Simulation summary

When an O atom (neighbours Ga at 1.85 Å (which has 4 O), Ga at 2.08 Å (5 O), In at 2.12 Å (5 O); 2.16 Å from the defect) at an O vacancy (charge +2; the missing O was bonded to 1 In and 3 Ga; nearest metals In at 2.0 Å, Ga at 2.3 Å, Ga at 2.3 Å, Ga at 2.6 Å and Ga at 3.4 Å) in amorphous In-Ga-Zn-O (In:Ga:Zn = 1:2:1) (1 eV smearing, energy calibration from the experimental ZnO peak position) is calculated with r²SCAN with a full core hole (remark: not checked against measurements; a learned potential made the glass; includes a lasting rearrangement of the glass), the peak cross-section of the O K-edge absorption (1st of 3 peaks) is 1.01 Mb, the peak cross-section of the O K-edge absorption (2nd of 3 peaks) is 0.95 Mb and the peak cross-section of the O K-edge absorption (3rd of 3 peaks) is 0.41 Mb.

We ran r²SCAN with a full core hole on an O atom (of a hydroxyl; neighbours Ga at 1.83 Å (which has 4 O), Zn at 2.00 Å (4 O); H at 1.035 Å; 1.04 Å from the defect) at interstitial H (charge +1; as a hydroxyl; nearest metals Ga at 2.3 Å, Zn at 2.3 Å, Ga at 2.4 Å, Ga at 2.6 Å and Zn at 2.8 Å) in amorphous Ga-Zn mixed oxide with a molar Ga-to-Zn ratio of 1:1 (1 eV smearing, energy calibration from the experimental ZnO peak position) (remark: not checked against measurements; a learned potential made the glass) and found that its peak cross-section of the O K-edge absorption (1st of 2 peaks) is 0.98 Mb and its peak cross-section of the O K-edge absorption (2nd of 2 peaks) is 1.48 Mb.